Zr-O bond scission by aqueous HF2⁻ in ZrF3-OSi(OH)3 (a model cluster for Zr silicate), 3 further explicit waters, etchant at 1 mol/L, a path on which the metal first binds the new group / ωB97M-V/SMD//B3LYP-D4 (remark: this method missed its lab check; in ωB97M-V/SMD it lies below a neighboring minimum, so is no barrier from that side; includes the metal's uptake of water; the metal may hold too few waters; forms with a further bridge, which can be much lower, were left out) / TS3 free energy referenced to the free reactants (H transfer, 25 °C) -124.4 kJ mol⁻¹
reaction SiH(SiH3)2-SiH3 + HF2⁻ (Si-Si cleavage, aqueous, Si cluster model), 1 further explicit water, etchant at 1 mol/L, associative path / LC-ωPBE-D3(BJ)/SMD//B3LYP-D4 (remark: this method missed its lab check; in ωB97M-V/SMD it lies below a neighboring minimum, so is no barrier from that side; with so few waters the separated reactants lie too high, so the etchant seems too reactive) / TS3 free energy referenced to the free reactants (H transfer, 25 °C) 114.1 kJ mol⁻¹
the aqueous cleavage of the W-O bond of WO2(OH)-OWO2OH (a cluster model of WO3) by HF2⁻, 2 further explicit waters, etchant at 1 mol/L, a path on which the metal first binds the new group / PBE0-D3(BJ)/SMD//B3LYP-D4 (remark: this method missed its lab check; no saddle was found, so a constrained structure stands in for it; includes the metal's uptake of water; the metal may hold too few waters; forms with a further bridge, which can be much lower, were left out) / TS3 free energy vs. free reactants (W-O bond rupture, 25 °C) -39.3 kJ mol⁻¹
Si–O bond cleavage in Si(OSiH3)2(OH)-OSiH3 (a cluster model of SiO2) by H3PO4 together with H3O⁺ in aqueous solution, 3 further explicit waters, etchant at 1 mol/L, its parts already together, associative path / ωB97M-V/C-PCM//B3LYP-D4 (remark: this method missed its lab check; in ωB97M-V/SMD it lies below a neighboring minimum, so is no barrier from that side) / TS3 free energy vs. free reactants (Si-O bond rupture, 25 °C) 70.5 kJ mol⁻¹
NH3-facilitated reaction of water with Si(SiH3)2F-SiH3 (a silicon cluster model) that breaks the Si–Si bond in aqueous solution, 3 further explicit waters, etchant at 1 mol/L, associative path / r2SCAN-D4/SMD//B3LYP-D4 (remark: this method missed its lab check; in ωB97M-V/SMD it lies below a neighboring minimum, so is no barrier from that side) / TS3 free energy referenced to the free reactants (H transfer, 25 °C) 33.8 kJ mol⁻¹
Si–Ge bond oxidation in SiH(GeH3)(OH)-GeH3 (SiGe cluster model) by aqueous H2SO5, 3 further explicit waters, etchant at 1 mol/L, its parts already together, multistep oxidation / ωB97M-V/C-PCM//B3LYP-D4 (remark: this method missed its lab check; probably too high, as this functional overestimates saddles with a long O-O bond) / Gibbs energy of the third transition state relative to the separated reactants (Si-O forms, Ge-O forms, Si-Ge breaks, O-O breaks and H transfer, 25 °C) 103.8 kJ/mol
hydrolysis of SiF3–OSi(OSiH3)3 (a cluster mimicking SiO2) at the Si–O bond promoted by H3PO4(aq), 3 further explicit waters, etchant at 1 mol/L, associative path / r2SCAN-D4/SMD//B3LYP-D4 (remark: this method missed its lab check; in ωB97M-V/SMD it lies below a neighboring minimum, so is no barrier from that side) / ΔG‡ of TS3 (step with 2 H transfers) with respect to the separated reactants at 25 °C 13.9 kJ mol⁻¹
the aqueous cleavage of the Si-N bond of SiF3-NHSiH3 (a cluster model of silicon nitride) by OH⁻, 4 further explicit waters, etchant at 1 mol/L, associative path / ωB97M-V/C-PCM//B3LYP-D4 (remark: this method missed its lab check; in ωB97M-V/SMD it lies below a neighboring minimum, so is no barrier from that side) / TS3 free energy referenced to the free reactants (H transfer, 25 °C) -26.9 kJ mol⁻¹ / ΔG(TS4) vs. separated reactants (Si–N cleavage, 25 °C) -40.4 kJ mol⁻¹
the aqueous cleavage of the Si-N bond of Si(NH2)F2-NHSiH3 (a cluster model of silicon nitride) by two HF, 3 further explicit waters, etchant at 1 mol/L, its parts already together, associative path / LC-ωPBE-D3(BJ)/SMD//B3LYP-D4 (remark: this method missed its lab check; in ωB97M-V/SMD it lies below a neighboring minimum, so is no barrier from that side) / ΔG‡ of TS3 (step with 2 H transfers) with respect to the separated reactants at 25 °C -46.3 kJ mol⁻¹
the aqueous cleavage of the Si-N bond of Si(NH2)F2-N(SiH3)2 (a cluster model of silicon nitride) by OH⁻ with N(CH3)4⁺, 3 further explicit waters, etchant at 1 mol/L, its parts already together, associative path / ωB97M-V/SMD//B3LYP-D4 (remark: this method missed its lab check; in ωB97M-V/SMD it lies below a neighboring minimum, so is no barrier from that side) / TS3 free energy referenced to the free reactants (H transfer, 25 °C) -9.7 kJ mol⁻¹